Computed values

| compound | symmetry | theory | average volume per atom [Å³ per atom] |
|---|---|---|---|
| VMnAl2 | No. 123 | SevenNet-0 (machine-learned potential) | 13.9 |